Calculated properties

crystal, space group, case, theory, remark, result
MnCuGa, -, "(11-20) film, about 8 Å thick", HISS, -, computed bandgap 0.0 eV
Zr3C2N (10-10), "P-3m1, trigonal", 8.5 Å thick film, GGA-PBEsol, -, E_surf 3.9 J/m2
Al2Cu2PtIrTi2, "P-4m2, tetragonal", "neutral vacancy on the Pt sublattice, 32-atom cell, chemical potentials of the pure elements", HSE06, doubtful: it includes the strain energy of another functional's geometry, ΔEf 4.0 eV
Mo3TaS4Te4, "Pm, monoclinic", "Sb substituting for Te (site 3 of 4), 1 of 8 replaced", r²SCAN, -, electronic density of states near the Fermi level (within about 0.4 eV) 0.293 states/eV per atom
Mg3CdHf4Pt6, Pm, -, PET-MAD-S 1.6 (machine-learned potential), -, modulus of rigidity (Hill average) 43.25 GPa; Young's modulus E in the Hill approximation 116.7 GPa; maximum zone-centre phonon frequency ω_max of the modelled cell 317.9 cm^-1; mixing enthalpy with respect to R3m Mg2Hf2Pt3 and R3m Cd2Hf2Pt3 -0.082 meV/atom; ν (Hill average) 0.349; longitudinal sound velocity vl (polycrystalline) 3.767 km s⁻¹
GaMnGe, "P4/nmm, tetragonal", "Ni substituting for Ge, 1 of 8 replaced", GGA-PBEsol, -, energy of substitution -0.1 eV
Al4CdSb4S (11-20), "R3m, rhombohedral", 4.3 Å thick film, HSE06, -, mean distance to the closest neighbouring atom 2.520 Å; film thickness t from the outermost nuclear positions 2.851 Å; shortest interatomic contact 2.210 Å
NbVO4, "P2/c, monoclinic", -, PBEsol+DMFT, -, largest paramagnetic-state d-shell local moment at long times 1.934 μ_B; maximum equal-time d-shell moment 2.146 μ_B
MgRa2F6, "I4/mmm, tetragonal", -, r²SCAN, doubtful, directional harmonic mean hole mass ⟨1/mh*⟩⁻¹ 3.393 mₑ
RhRu5 (10-10), "R32, rhombohedral", 6.7 Å thick film, r²SCAN, -, mean distance to the closest neighbouring atom 2.550 Å; film thickness t from the outermost nuclear positions 5.330 Å; shortest interatomic contact 2.514 Å
TlNaKPO4, "I-4, tetragonal", -, r²SCAN, -, conduction-band effective mass 0.82 mₑ
Al5NiPd4 (110), "P4/mmm, tetragonal", 8.5 Å thick film, HSE06, -, E_vac − EF 4.9 eV
Cu2BeGeSe4, "I-42m, tetragonal", -, LDA, -, electronic density of states near the Fermi level (within about 0.4 eV) 0.174 states/eV per atom
Al2Pt2Mo7Nb5, "Pm, monoclinic", "neutral Mo on the Al site (next to 7 Mo and 5 Nb), 32-atom cell, chemical potentials of the pure elements", GGA-PBEsol, -, ΔEf 0.9 eV
Ti5Al2C3, R-3m, "Ru substituting for Al, 1 in 8", r²SCAN, -, energy of substitution 1.5 eV
Ag3Ti3Hf3HgMg2, "Cmm2, orthorhombic", -, TM, -, V/N 19 Å³/atom